First-principles data

With vdW-DF2, we obtain for Ni substituting for Pd in Pd3Se8 (space group R-3) (1 in 9) (remark: doubtful: it includes the strain energy of another functional's geometry) a ΔE_sub of 0.21 eV.